scalar-relativistic r2SCAN predicts that a free pair of neutral rubidium and rhodium atoms (lowest electronic state found, relative to the separate atoms) (remark: not checked against measurements) has an energy relative to the separated atoms at R = 1.3 Å of 44.87 eV, an energy relative to the separated atoms at R = 1.4 Å of 27.71 eV, an energy relative to the separated atoms at R = 1.5 Å of 16.69 eV, an energy relative to the separated atoms at R = 1.6 Å of 9.642 eV, an energy relative to the separated atoms at R = 1.8 Å of 2.479 eV and an energy relative to the separated atoms at R = 2 Å of 0.015 eV.